Simulation summary

Zr2IrPtSi2 (Pmn21) was studied in DFT-PBEsol (remark: without LO-TO splitting), where its highest Γ-point phonon frequency equals 392 cm-1.